1. Ga8CuLu2 (space group P4/mmm): PW91 density of electronic states g(E) within roughly 0.4 eV on either side of the Fermi level 0.373 states/eV per atom
2. Au2AgAl (space group P-6m2), at 0.5 GPa: LDA density of electronic states g(E) within roughly 0.4 eV on either side of the Fermi level 0.324 states/eV per atom